Simulation summary

trigonal Se$_2$Sn$_3$Te (space group P$\bar{3}$m1, No. 164), tellurium-site arsenic, 1 in 4
functional: PBE
unit-cell parameter a: 4.315 Å
cell length c: 10.71 Å
⟨d⟩ from the doped site to its 6 NNs: 2.986 Å
relative variation of the volume per atom: -1.526 %